DFT results

r2SCAN run on TiMnCo4Ge2 (I41/amd) finished: formation energy = -0.39 eV per atom
derived from G0W0 from HSE06 run on NaAuF2 (R-3m) finished: widening of HSE06's gap by G0W0 = 1.15 eV
r²SCAN+rVV10 run on AlPS4 (I222), (011) surface finished: surface energy = 0.12 J/m²
r²SCAN+rVV10 run on Ti2Ni3Bi3 (P21/m) finished: net magnetic moment = 0.00 μB per atom
r2SCAN run on hexagonal-diamond Ge (P63/mmc) finished: density = 5.28 g/cm³, energy above competing phases = 16 meV/atom, cohesive energy = 3.86 eV/atom [measured: Ge (Fd-3m): cohesive energy = 4.07 eV per atom (heat of sublimation); Ge (α, Fd-3m): density = 5.32 g/cm³]
r2SCAN run on Co2Si3(01-11) slab (P-3m1), treated as non-magnetic finished: work function = 4.64 eV
r²SCAN+U+rVV10 run on NiSc2SbO6 (P-1) finished: volume = 12.3 Å³ per atom
HSE06 run on K2O (Pnma) finished: calculated least direct gap = 3.66 eV
r2SCAN run on Ta7Re3Au (I4mm) finished: net magnetic moment = 0.00 μB per atom
r2SCAN run on Cr2CoGa (P21/m) finished: volume = 12.6 Å³ per atom
r2SCAN run on WCoBe (Imma), (103) surface finished: work function = 4.70 eV
r²SCAN+rVV10 run on Tl2In2Se3(112) slab (P21/c) finished: surface energy = 0.49 J/m²
HSE06 run on Sr2Bi3RuO12 (C2) finished: calculated band gap = 2.23 eV
r²SCAN+rVV10 run on YScTe3 (Fdd2) finished: net magnetic moment = 0.00 μB per atom
r2SCAN run on breithauptite (NiSb) (P63/mmc), (10-12) facet, treated as non-magnetic finished: surface energy = 0.99 J/m²
derived from G0W0 from HSE06 run on Pt8ReO4(PO4)(SO4)6 (P-4) finished: widening of HSE06's gap by G0W0 = 1.15 eV
r2SCAN run on Ba3HfO5 (P4/nmm) finished: formation energy = -3.14 eV per atom
r²SCAN+U run on FeScTaO5 (P21/c) finished: volume = 12.9 Å³ per atom
r²SCAN+U run on Cu2OsTaO6 (R-3) finished: gain of the lowest order found, collinear or not, over the try's own = 0.0 meV per magnetic atom, gain of a non-collinear order with the crystal held = 0.0 meV per magnetic atom, gain of a non-collinear order over the lowest collinear one = 0.0 meV per magnetic atom, gain of a non-coplanar order over the lowest flat or collinear one = 0.0 meV per magnetic atom, lead of the lowest order, collinear or not, over parallel spins = 104 meV per magnetic atom, magnetisation with spins free to turn = 0.00 T
r²SCAN+U+rVV10 run on Cu2CdO2 (I41/amd) finished: density = 7.24 g/cm³, energy above competing phases = 77 meV/atom
r2SCAN run on Ti3VN4 (I4/mmm) finished: calculated band gap = 0.00 eV
r²SCAN+U run on Ca2La2Cu3O8 (I4/mmm) finished: largest atomic moment = 0.58 μB, magnetisation = 0.00 T
AFQMC on cohesion (against r²SCAN+rVV10) run on chalcopyrite In0.5Ga0.5As finished: correction by AFQMC to the cohesive energy = -0.10 eV per atom
r²SCAN+rVV10 run on Y2C3Sb (Cm), no spin finished: calculated band gap = 0.00 eV